{"formula": "dissociation of adsorbed CF2 into adsorbed CF and F on Ru(0001)", "xc": "RPBE//rev-vdW-DF2", "remark": "not checked against measurements", "reaction energy relative to isolated adsorbed species, without coadsorbate interactions [eV]": -1.23}